Crystal; Symmetry; Functional; Result
MoTeO6; R-3; r2SCAN+U; ΔEf -1.4 eV atom⁻¹
HfSi2(0 0 1) surface; Fddd; DFT (r2SCAN); E_surf 1.9 J m⁻²
Ca2(PO4)I; Pbcm; DFT (r2SCAN); electronic dielectric permittivity εel (r2SCAN meta-GGA) 3.48
Ba2ScGaO5; Imma; a learned potential, harmonic, on a structure that the potential relaxed and DFT didn't; "lowest zone-center optical phonon frequency (MLIP, imaginary shown as negative) 75 1/cm; MLIP highest zone-center phonon frequency without the non-analytical correction 838 1/cm; phonon ω_min over cell-doubling q (ML potential, < 0 if imaginary) 55 1/cm; frequency of the most unstable phonon mode with a machine-learned interatomic potential (negative, or 0 if all modes are stable) 0 1/cm; phonon ω_max (MLIP) 847 1/cm; mean phonon frequency ⟨ω⟩ (MLIP) 300 1/cm"